| formula | system | method | remark | ETS − E(DB⁰) − E(HF, gas) [eV] |
|---|---|---|---|---|
| a Si dangling bond (backed by two N and one O) near the interface of Si2N2O on Si(001) | 3.4 Å into the amorphous Si2N2O from interface 2, total charge 0, reaction: Si• + HF → Si-F + H | RPBE | one path at one site in one model; the released atom ends up bonded, not free; an end point may not be fully relaxed; more than one step, with one saddle converged; not checked against measurements | 1.62 |